Computed values

Crystal; Space group; System; Theory; Ionization potential (IP) [eV]
Ca₅Ge₃O₁₁; P1̄; (011̄) surface; r2SCAN+rVV10; 5.99